First-principles data

Ac4SeS3Cl4 [P-43m] / DFT-r2SCAN / density: 5.676 g/cm³ / mean distance to the nearest neighbour: 3.063 Å / lattice constant a: 7.103 Å / mean distance from S to its 4 nearest neighbours: 3.064 Å / mean distance from Se to its 4 nearest neighbours: 3.113 Å
Mg3La3CuAu2Zn3 [Imm2] / AM05 (remark: doubtful: it includes the strain energy of another functional's geometry) / energy of mixing from MgLaCuZn and MgLaAuZn in the F-43m structure: 0.877 meV/atom
Ni₃Mo [P6₃/mmc] / MACE-MPA-0 (machine-learned potential) / elastic constant C44: 78.01 GPa / Poisson's ratio (Hill average): 0.313 / longitudinal speed of sound in a polycrystal: 5.853 km/s / transverse speed of sound in a polycrystal: 3.052 km/s / elastic Debye temperature: 443.9 K
SnCu₄In [F4̄3m], fixed AgCu₄Sn cell / MVS / calculated band gap: 0.00 eV
Zn₂Li₂RbCsO₄ [C222], uniaxially strained by +1% along [001] / TASK / calculated smallest direct gap: 4.208 eV
Rb2K2CdBi2 [R-3m] / DFT-PBEsol (remark: without LO-TO splitting) / highest zone-center phonon frequency: 191 cm⁻¹
Ti4Si3Ge [C2/m] / OFR2 (remark: doubtful: it includes the strain energy of another functional's geometry) / formation energy: -0.50 eV per atom
Ca₂AsSb₂ [Immm] / DFT-r2SCAN / density: 4.858 g/cm³ / mean distance to the nearest neighbour: 3.002 Å / lattice constant a: 3.860 Å / lattice constant b: 7.886 Å / lattice constant c: 8.953 Å / mean distance from the As site to its 8 nearest neighbours: 3.008 Å
Mg2Zn2S3Te [P3m1], at 2 GPa / DFT-r2SCAN / volume: 22.7 Å³ per atom
LaSrO₄ [Cm], (100) plane strained biaxially by +0.75% / DFT-PBEsol (remark: doubtful: the average over energy may be far from the value at the Fermi level itself, and can even change the other way) / density of states within about 0.2 eV of the Fermi level: 1.109 states/eV per atom
Li2GaF5 [P4/mmm] / DFT-PBEsol (remark: without LO-TO splitting) / highest zone-center phonon frequency: 674 cm⁻¹
TiSnSe₂Te₂ [P3m1] / rev-vdW-DF2 / lowest optical phonon at the zone centre (negative if imaginary): 20.32 cm⁻¹
FePt2Ni [P4/mmm] / HSE03 / density of states within about 0.2 eV of the Fermi level: 0.315 states/eV per atom / spin polarisation near the Fermi level: -45.41 % / largest spin moment on one atom: 3.741 μB
CdMg₃Ca₂Sb₄ [Cm] / PET-OMAD-S (machine-learned potential) / shear modulus (Hill average): 25.28 GPa / Young's modulus (Hill average): 62.89 GPa / highest zone-centre vibration of the computed cell: 266.9 cm⁻¹ / energy of mixing from CaMg2Sb2 and CaCd2Sb2 in the P-3m1 structure: -4.692 meV/atom / Poisson's ratio (Hill average): 0.244 / longitudinal speed of sound in a polycrystal: 4.066 km/s
AlGa₂N₂As [P3m1], under 4 GPa / SG4 / density of states within about 0.4 eV of the Fermi level: 0.161 states/eV per atom
Ga₂LuYTe₆ [Cm] / rVV10 / formation energy: -0.78 eV per atom